Simulation summary

Within HSE06, Y on Zr's site in ZrSiO4 [I41/amd] (net spin 2 μB at charge +1 and 1 μB at charge 0) is found to have a mass-weighted displacement ΔQ between the charge states (+1/0) of 2.22 amu^½ Å and a largest displacement of an atom between the charge states (+1/0) of 0.21 Å. Within HSE06, interstitial H near the interface of nitrided SiO2 on 4H-SiC(11-20) (depth of 4.9 Å in amorphous SiO2 from interface 2, 1 O neighbor(s) in charge state +1, 1 Si neighbor(s) in charge state -1) (remark: one site in one model; a metastable level; this method missed its lab check; includes rebonding) is found to have a mass-weighted displacement ΔQ between the charge states (+1/0) of 3.1 amu^½ Å. Within DD-r2SCAN, a pair made of Au on a lattice site and Li in an interstitial position in diamond cubic Si [Fd-3m, cubic] (total magnetization (μB): 2 for q = 0, 1 for q = -1) (remark: the spin is unsure) is found to have a mass-weighted displacement ΔQ between the charge states (0/-1) of 1.69 amu^½ Å and a largest displacement of an atom between the charge states (0/-1) of 0.08 Å. Within HISS, a Se vacancy in 2H-Se2W [P63/mmc, hexagonal] (total magnetization (μB): 0 for q = 0, 1 for q = -1) is found to have a mass-weighted displacement ΔQ between the charge states (0/-1) of 2.26 amu^½ Å and a largest displacement of an atom between the charge states (0/-1) of 0.09 Å. Ti on Hf's site next to a vacancy of O in monoclinic HfO2 [P21/c] (on the O site with 4 Hf neighbours at a mean 2.20 Å, net spin 1 μB at charge -1 and 2 μB at charge -2) was studied in HISS, where its mass-weighted displacement ΔQ between the charge states (-1/-2) equals 1.62 amu^½ Å and its largest displacement of an atom between the charge states (-1/-2) equals 0.14 Å. An Au dopant on an Al site in alpha-Al2O3 [R-3c, rhombohedral] (total magnetization (μB): 1 for q = -1, 0 for q = -2) was studied in r2SCAN, where its mass-weighted displacement ΔQ between the charge states (-1/-2) equals 6.01 amu^½ Å and its largest displacement of an atom between the charge states (-1/-2) equals 0.40 Å. A S dopant on an O site in ordered Hf0.5Zr0.5O2 [Pc, monoclinic] (at an O site coordinated by 2 Hf and 1 Zr (mean distance 2.11 Å), magnetic moment 1 μB in charge state +1 and 0 μB in charge state 0) was studied in DD-r2SCAN (remark: one charge is never the lowest (negative U)), where its mass-weighted displacement ΔQ between the charge states (+1/0) equals 2.69 amu^½ Å and its largest displacement of an atom between the charge states (+1/0) equals 0.25 Å. Within HISS, Cd on a lattice site in diamond (C) (total magnetization (μB): 2 for q = 0, 1 for q = -1) is found to have a mass-weighted displacement ΔQ between the charge states (0/-1) of 0.64 amu^½ Å and a largest displacement of an atom between the charge states (0/-1) of 0.04 Å. Within HSE06, a Ga vacancy near the interface between Al2O3 and As-terminated In0.5Ga0.5As(001) (8.3 Å from interface 1 toward the In0.5Ga0.5As bulk, top As-terminated (001) In0.5Ga0.5As/Al2O3 boundary, bonds to 4 As) (remark: one site in one model; one charge is only metastable; the defect moves or rebonds away from this site; not converged with the cell's size; a broken-symmetry spin state; this method missed its lab check; includes rebonding) is found to have a mass-weighted displacement ΔQ between the charge states (0/-1) of 21.5 amu^½ Å. A pair made of a C antisite on the Si site and F in an interstitial position in 4H-CSi (hexagonal Si site, spin moment 1 μB in charge state 0 and 0 μB in charge state -1, metastable in charge state -1) was studied in HSE06 (remark: one charge is never the lowest (negative U); the pair isn't bound at some charges), where its mass-weighted displacement ΔQ between the charge states (0/-1) equals 1.97 amu^½ Å and its largest displacement of an atom between the charge states (0/-1) equals 0.30 Å. Within HSE06, a C dopant on an O site in wurtzite OZn [P63mc, hexagonal] (total magnetization (μB): 2 for q = 0, 1 for q = -1) is found to have a mass-weighted displacement ΔQ between the charge states (0/-1) of 2.82 amu^½ Å and a largest displacement of an atom between the charge states (0/-1) of 0.14 Å. Within DD-r2SCAN, interstitial O in MgO [Fm-3m] (net spin 1 μB at charge +1 and 0 μB at charge 0) is found to have a mass-weighted displacement ΔQ between the charge states (+1/0) of 1.89 amu^½ Å and a largest displacement of an atom between the charge states (+1/0) of 0.24 Å. Within HSE06, interstitial O near the interface of amorphous Al2O3 on amorphous In3GaZn2O8 (2.2 Å into the amorphous Al2O3 from interface 1, bonded to 1 Al + 1 In + 1 O at charge +2, bonded to 2 Al + 1 In at charge -2) (remark: one site in one model; not converged with the cell's size; this method missed its lab check; includes rebonding) is found to have a mass-weighted displacement ΔQ between the charge states (0/-1) of 9.6 amu^½ Å. A Sn dopant on an Y site in C-type O3Y2 (at the Y site with 6 O neighbors (average distance 2.28 Å), spin moment 1 μB in the -2 charge state and 0 μB in the -3 charge state) was studied in DD-r2SCAN (remark: one charge is never the lowest (negative U)), where its mass-weighted displacement ΔQ between the charge states (-2/-3) equals 2.15 amu^½ Å and its largest displacement of an atom between the charge states (-2/-3) equals 0.19 Å. A pair made of a Zr dopant on a Ga site and a Ga vacancy in beta-Ga2O3 (Ga sites: CN = 4 to O, d_avg = 1.84 Å, and CN = 4 to O, d_avg = 1.84 Å, M = 2 μB (q = +2), 1 μB (q = +1)) was studied in HISS (remark: the same atoms are lower as another defect; one charge is never the lowest (negative U); the pair isn't bound at some charges), where its mass-weighted displacement ΔQ between the charge states (+2/+1) equals 6.86 amu^½ Å and its largest displacement of an atom between the charge states (+2/+1) equals 0.67 Å. An Ir dopant on an Al site in wurtzite AlN (total magnetization (μB): 2 for q = 0, 3 for q = -1) was studied in HSE06, where its mass-weighted displacement ΔQ between the charge states (0/-1) equals 4.81 amu^½ Å and its largest displacement of an atom between the charge states (0/-1) equals 0.34 Å.